{"compound": "an isolated pair of neutral O and K atoms", "system": "lowest electronic state found, relative to the separate atoms", "method": "scalar-relativistic MP2", "remark": "not checked against measurements", "interaction energy at a separation of 0.1 Å [eV]": 11204.9, "interaction energy at a separation of 0.125 Å [eV]": 7868.8, "interaction energy at a separation of 0.15 Å [eV]": 5807.6, "interaction energy at a separation of 0.2 Å [eV]": 3431.7, "interaction energy at a separation of 0.25 Å [eV]": 2160.0, "interaction energy at a separation of 0.3 Å [eV]": 1432.6}
{"compound": "amorphous indium zinc oxide with an atomic In:Zn ratio of 2:1", "system": "O atom (bonded to 3 In and 1 Zn; 2.18 Å from the defect) at interstitial H (charge -1; as a hydroxyl; nearest metals Zn at 2.6 Å, In at 2.7 Å, In at 2.8 Å, Zn at 2.9 Å and In at 3.1 Å)", "method": "DFT-r2SCAN", "remark": "not checked against measurements; a learned potential made the glass; it may ionize in a larger cell; metals trap two of the electrons, and in HSE06 such forms are almost never as stable as charge +1; without the cell's charged background, about 0.2 eV higher per unit of positive charge; with the core hole its sign may differ", "O 1s BE shift (initial state only) vs. mean O BE of the defect-free film [eV]": -0.31, "change in the atom's initial-state O 1s binding energy on introducing the defect [eV]": -0.10}